Calculated properties

Crystal  System  Theory  Remark  Co 2p3/2 binding energy shift relative to the substrate peak [eV]
uncovered (0001) face of cobalt  surface Co atom (bonded to 9 Co, and to 2 F of the adsorbate; 0.2 Å above the adsorbate-free surface's top heavy atom) beside reacted NF3 (split into N (on Co) and 3 × F (on Co)), coverage 1.19 × 10¹⁴ cm⁻²  PBEsol ΔSCF on r2SCAN+rVV10 geometries  its lab check passed, but had no case like this; other products may be lower; about the mean of a spin-split line  -0.30